Computed values

r2SCAN run on ordered BaAgCuSe1.5S0.5 (space group Cm) (remark: doubtful) finished: CBM effective mass = 0.49 m_e
HSE06 run on PbSnS2 (space group P-1), neutral Sn vacancy, 32-atom cell (remark: doubtful: the cells may differ in a second way, such as a distortion that only some of them made, so their differences needn't come from the stated change) finished: theoretical largest eigenvalue gap in the neighborhood of the Fermi level = 0.631 eV, theoretical HOMO-LUMO gap = 0.631 eV; vs measured: undoped PbSnS2 (Pnma): optical gap 1.05 eV
r2SCAN run on GaAgPt2 (space group P4/mmm), gallium-site aluminum (Al_Ga), 1/8 substitution finished: D(E) averaged from about 0.4 eV below to about 0.4 eV above EF = 0.243 states/eV per atom
BLYP+D3 run on ordered Hg0.75Zn0.25Se (space group I-42m), mercury-site aluminum (Al_Hg) (site 2 of 2), 1/12 substitution finished: theoretical HOMO-LUMO gap = 0.000 eV
HISS run on VBaF6(11-20) surface (space group R-3m), d_slab = 11.1 Å (remark: doubtful: it includes the strain energy of another functional's geometry) finished: surface energy = 0.17 J m⁻²
PBEsol run on VNbB (space group I4/mmm), neutral boron vacancy (Vac_B), 30-atom cell, μi = μi(pure element) finished: formation energy = 3.41 eV
PBEsol run on Sc6AsS5(010) surface (space group C2/m), d_slab = 5.5 Å finished: surface energy = 1.18 J m⁻²
PBEsol run on CdAgLaP2 (space group P3m1), neutral phosphorus vacancy (V_P) (next to 3 Ag, 1 Cd and 3 La), simulation box of 45 atoms (remark: doubtful) finished: total spin magnetic moment of the cell = 0.250 Bohr magnetons, maximum atom-resolved spin moment = 0.018 Bohr magnetons